Computed values

- cubic Cr₄SnS₈ (No. 216), (001) facet, d_slab = 10.0 Å: DFT-LDA total magnetic moment per atom 0.89 μB/atom
- rhombohedral NiF₃ (No. 148), (112̄0) facet, d_slab = 4.8 Å: DFT (PBEsol) total magnetic moment per atom 0.25 μB/atom
- Fe₃Ga₂, slab cut parallel to the (101̄1) plane, thickness ≈ 8 Å, Cu substituted for the outermost Fe: DFT (PBEsol) total magnetic moment per atom 0.88 μB/atom
- monoclinic Cs₄RhO₄ (No. 12), (010) facet, d_slab = 13.2 Å: HISS total magnetic moment per atom 0.33 μB/atom
- tetragonal Y₂CoAl (No. 123), (110) facet, d_slab = 9.6 Å: hybrid DFT (HSE06) total magnetic moment per atom 0.16 μB/atom
- monoclinic GdRuO₄ (No. 14), (001) facet, d_slab = 10.8 Å: DFT (PBEsol) (remark: not the ground state; doubtful) total magnetic moment per atom 1.21 μB/atom
- CrAl₃, slab cut parallel to the (0001) plane, thickness ≈ 9 Å, In substituted for the outermost Al: DFT (PBEsol) total magnetic moment per atom 0.48 μB/atom
- rhombohedral PtNi₃ (No. 166): DFT-LDA total magnetic moment per atom 0.56 μB/atom; vs measured: Ni0.75Pt0.25 (alloy): saturation moment per atom 0.44 μB